1. 6-cation-layer rutile (P42/mnm) TiO<sub>2</sub>(100) slab in vacuum, (2×2) surface cell of 54 Å², 5 HF adsorbed per side: r2SCAN+rVV10 (remark: not checked against measurements) mean bond distance for surface fluorine with 1 nearest-neighbour cation 1.85 angstrom, Bader charge averaged over surface F atoms with 1 cation–F bond -0.69 e, mean cation–F bond length for 2-coordinate F at the surface 2.00 angstrom, mean net Bader charge of surface F coordinated to 2 metal atoms -0.72 e, mean cation–O bond length for 2-coordinate O at the surface 1.85 angstrom, mean net Bader charge of surface O coordinated to 2 metal atoms -1.08 e